DFT results

Formula, Symmetry, System, Functional, Remark, ΔHf [eV per atom]
calcium chromium hydride (CaCrH6), R-3, -, DFT-PBEsol, -, 0.01
cesium niobium sulfide (CsNbS3), Amm2, -, DFT (r2SCAN), doubtful: it relaxed to a cell whose proportions differ from the given one's by over 8%, -1.29
B4N2PSb, Cm, -, DFT (r2SCAN), -, -0.03
GaSeS, Pmna, -, DFT-PBEsol, doubtful: it relaxed to a cell whose proportions differ from the given one's by over 8%, -0.47
zinc arsenide (Zn4As), Pm-3m, -, DFT-PBEsol, -, 0.57
Ba-Pt-Al compound Ba2PtAl, R3m, -, WC, doubtful: it includes the strain energy of another functional's geometry, -0.58
cobalt nickel selenide (CoNi3Se4), P-43m, -, mBEEF, doubtful: it includes the strain energy of another functional's geometry, -0.21
ordered GaTe0.5Se0.5, P-3m1, P-3m1 order with 17% unlike pairs, MACE-MPA-0+D3(BJ) (machine-learned potential), -, -0.45
ordered Cd0.375Hg0.125Zn0.5Se, R3m, -, TM, doubtful: it includes the strain energy of another functional's geometry, -0.48
YOs2GeP, I4mm, -, MACE-MPA-0 (machine-learned potential), -, -0.65
ScAu2Zn, Fm-3m, -, mBEEF, -, -0.72
PdAs2F12, P-1, -, r2SCAN+rVV10, -, -2.08